DFT results

tetragonal AlAg (P4/nmm), lattice fixed to that of AlCu / RPBE / electronic DOS in a window of about ±0.2 eV centered on the Fermi energy: 0.212 states/eV per atom / mean Fermi velocity ⟨vF⟩: 10.07 10⁵ m/s